r2SCAN meta-GGA gives C at the N position (C_{N}) (site 2 of 2) in B5N4P [No. 44] (substituted fraction x = 1/20) a calculated maximum bandgap in the neighbourhood of the Fermi energy of 0.518 eV and a calculated energy gap between occupied and unoccupied states of 0.000 eV. DD-RSH-CAM predicts that ordered K0.2Na0.8I [No. 71] has a calculated maximum bandgap in the neighbourhood of the Fermi energy of 5.999 eV and a calculated energy gap between occupied and unoccupied states of 5.999 eV.